## Sc₆NiRu₂Ir₃ (space group C2/m), +1% [010] uniaxial strain
CHGNet 0.3.0 (machine-learned potential) results
remark: without LO-TO splitting
highest phonon wavenumber at q = 0 (without LO–TO splitting): 183 1/cm

## chalcopyrite CdSnAs₂ (space group I4̄2d)
mBJ results
theoretical E_g (direct): 0.325 eV
expt.: band gap = 0.26 eV (chalcopyrite, 298 K)

## Sr2SeTe (space group R3m)
HSE06 results
theoretical E_g (direct): 3.056 eV

## Rb₂KTcO₄ (space group I4̄)
r²SCAN+D3(BJ)-ATM results
static relative permittivity: 8.0

## Pt (space group P63/mmc)
r²SCAN results
ρλ figure of merit for basal-plane transport: 3.701 10⁻¹⁶ Ω m²
ρλ along the c-axis: 9.497 10⁻¹⁶ Ω m²
energy relative to fcc: 31.69 meV/atom

## YC (space group R3̄m)
r²SCAN+rVV10 results
density of electronic states g(E) within roughly 0.2 eV on either side of the Fermi level: 0.394 states/eV per atom
average Fermi velocity: 3.393 10⁵ m/s

## InMnGaF₆ (space group P312)
r²SCAN+rVV10 results
ΔH_f: -2.65 eV/atom

## Ti4MoCu3 (space group P4/mmm)
PBEsol results
remark: doubtful
density of electronic states g(E) within roughly 0.2 eV on either side of the Fermi level: 1.030 states/eV per atom